Calculated properties

r2SCAN+rVV10 gives the reaction N-H* + AlMe2(OiPr) → N-AlMe2* + iPrOH (first ligand exchange) on β-Si3N4(0001) with 6.0 NH2 and 6.0 NH per nm² (1.50 nm² cell) (remark: charges from the smooth valence density) a Bader charge of the reacting N atom at the transition state of -1.95 e, a Bader charge of the reacting H atom at the transition state of 0.58 e, a Bader charge of the reacting Al atom at the transition state of 2.34 e and a Bader charge of the reacting O atom at the transition state of -1.32 e. r2SCAN+rVV10 gives the reaction aniline → NHPh* + H* (by N-H scission) on bare Ru(10-10) surface (surface cell area 0.92 nm²) (remark: r2SCAN+rVV10's magnetism here may be an artefact) a Bader charge of the reacting N atom at the transition state of -1.14 e and a Bader charge of the reacting H atom at the transition state of 0.07 e. r2SCAN+rVV10 predicts that the reaction [C4H12NSi]* + Mo(MeCp)(CO)2(NO) → [C4H12NSi]Mo(MeCp)(CO)(NO)* + CO (Mo(MeCp)(CO)2(NO) = dicarbonyl(methylcyclopentadienyl)(nitrosyl)molybdenum) at a full inhibitor layer of bis(dimethylamino)dimethylsilane (bound by SiMe2(NMe2)2 + H* → SiC4H12N* + C2H7N; 1.8 per nm²), less one molecule per cell, on amorphous Al2O3 with 7.2 OH/nm² (surface cell area 1.11 nm²) (remark: an unconfirmed saddle; one patch of a glass that a learned potential made; the slab has a lower form) has a Bader charge of the reacting N atom at the transition state of -1.43 e, a Bader charge of the reacting Mo atom at the transition state of 1.56 e and a Bader charge of the reacting C atom at the transition state of 0.98 e. r2SCAN+rVV10 predicts that the reaction [C4H10N]* + Ru(tmm)(CO)3 → [C4H10N]Ru(tmm)(CO)2* + CO (Ru(tmm)(CO)3 = tricarbonyl(trimethylenemethane)ruthenium) at a full inhibitor layer of butylamine (bound by BuNH2 → C4H10N* + ½ H2; 5.6 per nm²), less one molecule per cell, on clean TiN (100) facet (surface cell area 1.78 nm²) (remark: a spectator ligand has slipped on or left its metal; an unconfirmed saddle) has a Bader charge of the reacting N atom at the transition state of -1.13 e, a Bader charge of the reacting Ru atom at the transition state of 0.98 e and a Bader charge of the reacting C atom at the transition state of 1.15 e. r2SCAN+rVV10 gives the reaction H(g) + H* → H2(g) (abstraction by a radical) at a surface N adatom on GaN(0001)-(2×2):H with N adatoms (1.05 nm² supercell) a Bader charge of the reacting N atom at the transition state of -1.18 e.